crystal	symmetry	theory	orientation-averaged CLTE at 300 K calculated with r²SCAN+U [ppm/K]	linear expansion coefficient α averaged over 300–1000 K using r2SCAN with a Hubbard U correction [ppm/K]	mean Grüneisen coefficient at 300 K using Hubbard-corrected r2SCAN	r2SCAN+U thermal pressure coefficient at 300 K [MPa/K]
AlTiSbO6	P4_2nm, #102	r²SCAN+U, quasi-harmonic to first order	4.9	6.5	1.13	3.17